Simulation summary

Formula; Symmetry; Functional; Volume [Å³ per atom]
CrCo2Al; I4/mmm; PET-OMat-S (machine-learned potential); 12